Calculated properties

formula & symmetry & case & theory & result \\
\hline
Y$_2$Sc$_3$InN$_6$ & Cm & -1.2% isotropic strain within the (001) plane & SevenNet-0 (machine-learned potential) & cell volume per atom 13 Å^3/atom \\
ordered NaCl$_{0.6}$I$_{0.4}$ & C2/m & +1% isotropic strain within the (001) plane & DFT (PBE) & maximum first-shell Na–neighbour separation r$_{max}$ 3.262 angstrom; (001) out-of-plane strain -0.736 % \\
ordered ZrS$_{1.5}$Te$_{0.5}$ & Pmn2$_1$ & -2% isotropic strain within the (010) plane & rev-vdW-DF2 & maximum first-shell Te–neighbour separation r$_{max}$ 2.959 angstrom; (010) out-of-plane strain 1.333 % \\
Pb$_2$BiTaO$_6$ & Amm2 & (001)-plane biaxial strain: -2.25%, cell clamped out of plane & HSE06@PBE & computed E$_{gap}$ 2.0 eV \\
Pb$_2$TiSnO$_6$ & P4/mmm & under an applied pressure of 5 GPa & PET-OMat-S (machine-learned potential) & cell volume per atom 13 Å^3/atom \\
Hf2GeSiO8 & I-4m2 & - & DFT (PBEsol) & cell volume per atom 11 Å^3/atom \\
V$_2$WNb & Fm$\bar{3}$m & - & PET-OMat-S (machine-learned potential) & minimum optical phonon frequency ω$_{min}$ at the Γ point (imaginary modes negative) 158.0 cm^-1 \\
ZnCd3O4 & P-43m & +1.5% uniaxial strain along [001] & MACE-MPA-0 (machine-learned potential) & cell volume per atom 16 Å^3/atom \\